DFT results

At the LDA level, La₂YNbO₇ (Ama2, #40) shows a volume of 13.6 Å³/atom.

At the WC level, the (101̄0) surface plane of Ba₂TiNbS₆ (P3̄m1, #164) (11.7 Å film) shows a density of states within about 0.2 eV of the Fermi level of 0.106 states/eV per atom.

At the rVV10 level, tin monoxide (Pmn2₁, #31) shows a lattice constant a of 3.410 Å, a lattice constant b of 5.887 Å, a lattice constant c of 3.926 Å, a density of 5.677 g/cm³, a mean distance to the nearest neighbour of 2.167 Å and a mean spacing of the layers of 5.887 Å. Experiment gives SnO (tetragonal, P4/nmm) a density of 6.446 g/cm³ (273 K).

According to HSE06, Cd₆MgHg₅S₆Te₆ (P31m, #157) (remark: doubtful: it includes the strain energy of another functional's geometry) has an energy of mixing from CdHgSTe and CdMgSTe in the P3m1 structure of 16.22 meV/atom.

At the PBE level, LaNO₄ (I4₁/amd, #141) shows a formation energy of -1.40 eV/atom.

At the PBE level, the (010) surface plane of silicon carbide (Cm, #8) (4.2 Å film) (remark: doubtful) shows a density of states within about 0.2 eV of the Fermi level of 0.190 states/eV per atom.

At the PBE level, the neutral V_O defect (next to 1 Hf and 2 Ti) in HfTi₂GeO₈ (C222, #21) (36-atom cell, from the pure elements) (remark: doubtful: it includes the strain energy of another functional's geometry) shows a formation energy of 5.35 eV.

According to r2SCAN, PtAl₇ (Fmmm, #69) has a calculated band gap of 0.00 eV.